Task: estimate the PBEsol result for rhombohedral Bi2O6PbTi (R3).
Answer: lattice parameter a 5.876 Å and cell parameter along the c axis 14.94 Å

Task: estimate the LDA result for a (010) slab of monoclinic Al6NbTa (C2/m) (slab thickness = 9.6 Å).
Answer: E_vac − EF 4.29 eV